Computed values

Q: What does r2SCAN give for ferruccite (sodium tetrafluoroborate)?
A: The centroid of the Na-projected phonon DOS is 170 cm-1, the centroid of the B-projected phonon DOS is 917 cm-1 and the centroid of the F-projected phonon DOS is 350 cm-1.

Task: estimate the r2SCAN with spin–orbit coupling result for holes in SiPN3 [P21].
Answer: thermopower at 600 K for a doping level of 1e+18 cm⁻³ 758 uV/K, thermopower at 600 K for a doping level of 1e+19 cm⁻³ 560 uV/K, thermopower at 600 K for a doping level of 1e+20 cm⁻³ 363 uV/K and thermopower at 600 K for a doping level of 1e+21 cm⁻³ 175 uV/K

Task: estimate the r2SCAN result for Sr2Mn2OSe2F2 [I4/mmm] (at 300 K).
Answer: lattice thermal conductivity (κl) along [100] 2.1 W m-1 K-1, b-direction phonon thermal conductivity kph 2.1 W m-1 K-1 and c-axis phonon thermal conductivity kph 0.92 W m-1 K-1

Task: estimate the r2SCAN+rVV10 result for Y2Se3 [Fddd] (at 600 K).
Answer: grain-interior phonon thermal conductivity parallel to a at 100 nm grain size 1.4 W m-1 K-1, b-axis lattice thermal conductivity of a single 100 nm grain 1.3 W m-1 K-1 and lattice thermal conductivity κL of an individual 100 nm crystallite along the c axis 1.4 W m-1 K-1

Q: What does r2SCAN+U give for alpha-nickel molybdate?
A: The magnetization is 0.32 T.

Task: estimate the r2SCAN result for KNaThF6 [P-3].
Answer: centroid of the K-projected phonon DOS 135 cm-1, centroid of the Na-projected phonon DOS 178 cm-1, centroid of the Th-projected phonon DOS 133 cm-1 and centroid of the F-projected phonon DOS 259 cm-1

Q: What does r2SCAN give for ZrAl3-type MnPd3 (at 600 K)?
A: The median mean free path of heat-carrying phonons is 5.1 nm, the thermal-conductivity-weighted median phonon group velocity is 2.3 km s⁻¹ and the median lifetime of the phonons responsible for heat conduction is 2.1 ps.

Task: estimate the r2SCAN result for BaZnF4 [Cmc21].
Answer: average on-site harmonic force constant for barium 105 N/m, average on-site harmonic force constant for zinc 183 N/m and average on-site harmonic force constant for fluorine 85 N/m